Within PBE, CsDyZnTe3 in Cmcm is found to have an enthalpy of formation of -1.11 eV/atom.
Sr2ScTaO6 in C2/m was studied in HSE06, where its enthalpy of formation equals -3.32 eV/atom.
NiZr4S8 in P3m1 was studied in r²SCAN, where its enthalpy of formation equals -1.68 eV/atom.
FeSn2F7 in Cmcm was studied in r2SCAN+U+rVV10, where its enthalpy of formation equals -2.44 eV/atom.
K2UGeO6 in P42/m was studied in r2SCAN+rVV10, where its enthalpy of formation equals -2.60 eV/atom.
Na6Fe(SO4)(OH)6 in R3 was studied in r²SCAN, where its enthalpy of formation equals -1.41 eV/atom.
Gd5Cu10Ge3Si7 in I4mm was studied in r2SCAN+rVV10, where its enthalpy of formation equals -0.61 eV/atom.
CaMnPb in P4/nmm was studied in r²SCAN, where its enthalpy of formation equals -0.43 eV/atom.
CsYCd2Te4 in P3m1 was studied in r²SCAN, where its enthalpy of formation equals -1.10 eV/atom.
Within PBE, LaOsSi in P4/nmm is found to have an enthalpy of formation of -0.64 eV/atom.
Within r2SCAN+U, MnPoO3 in Pnma is found to have an enthalpy of formation of -1.52 eV/atom.
Li2CrI4 in C2/m was studied in r2SCAN+rVV10, where its enthalpy of formation equals -1.03 eV/atom.
Li5CuN2 in P6/mmm was studied in PBE, where its enthalpy of formation equals -0.35 eV/atom.
Within r²SCAN, KTcO3 in Pm-3m is found to have an enthalpy of formation of -1.80 eV/atom.
Zr2Cu8Be9 in R-3m was studied in PBE, where its enthalpy of formation equals -0.18 eV/atom.
NaCl-type thorium monoselenide was studied in r²SCAN, where its enthalpy of formation equals -1.72 eV/atom.
Within PBE, Gd3V2B10 in P6/mmm is found to have an enthalpy of formation of -0.59 eV/atom.
Within PBE, Fe2BO4 in Fd-3m is found to have an enthalpy of formation of -1.41 eV/atom.
Within r²SCAN, BaMg2As2 in I4/mmm is found to have an enthalpy of formation of -1.12 eV/atom.
Ca6NiHg3 in Immm was studied in r²SCAN, where its enthalpy of formation equals -0.36 eV/atom.
KMnCrF6 in F-43m was studied in PBE, where its enthalpy of formation equals -2.62 eV/atom.
FeRhO3 in P63/mmc was studied in PBE+U, where its enthalpy of formation equals -1.31 eV/atom.
Tl2SnF6 in P-3m1 was studied in r²SCAN, where its enthalpy of formation equals -2.46 eV/atom.
PaO2F in P-3m1 was studied in r2SCAN+rVV10, where its enthalpy of formation equals -3.89 eV/atom.